Calculated properties

W3VSe3Te5 [P3m1, no. 156] by BEEF-vdW (remark: doubtful: it includes the strain energy of another functional's geometry) -> formation energy -0.2 eV/atom
Pb2SeTe [Fd-3m, no. 227] by r²SCAN -> formation energy -0.6 eV/atom